Computed values

Q: What does hybrid DFT (HSE06) give for C_N–B_Al in aluminum nitride (charge +2, spin 1/2, about Cs symmetry, nucleus: N with 1 C at 1.53 Å and 3 Al at 1.88 to 2.02 Å, 1.53 Å from the atom with the most spin)?
A: The ¹⁴N A-tensor eigenvalue of smallest magnitude is -3.99 MHz, the nitrogen-14 hyperfine interaction tensor eigenvalue with the middle absolute value is -4.67 MHz, the largest-magnitude principal value of the ¹⁴N hyperfine tensor is 8.72 MHz and the core contribution to A_iso(¹⁴N) is -3.56 MHz.